Calculated properties

DD-RSH-CAM, with the vacuum from r2SCAN+rVV10 run on GeI4Mg in C2/m, (100) slab finished: DD-RSH-CAM ionization potential of the most stable surface = 6.17 eV, EA (DD-RSH-CAM) = 2.90 eV
DD-RSH-CAM, with the vacuum from r2SCAN run on Be7Se2Te5 in P21, (100) slab finished: DD-RSH-CAM ionization potential of the most stable surface = 5.87 eV, EA (DD-RSH-CAM) = 2.44 eV
DD-RSH-CAM, with the vacuum from r2SCAN+rVV10 run on LiORb in Cmce, (100) slab finished: DD-RSH-CAM ionization potential of the most stable surface = 3.17 eV, EA (DD-RSH-CAM) = -2.59 eV
DD-RSH-CAM, with the vacuum from r2SCAN+rVV10 run on ilmenite-type KO3Sb, (0001) slab finished: DD-RSH-CAM ionization potential of the most stable surface = 6.37 eV, EA (DD-RSH-CAM) = -0.13 eV
DD-RSH-CAM, with the vacuum from r2SCAN+rVV10 run on GeO3Sn in R-3, (0001) slab finished: DD-RSH-CAM ionization potential of the most stable surface = 5.61 eV, EA (DD-RSH-CAM) = 1.94 eV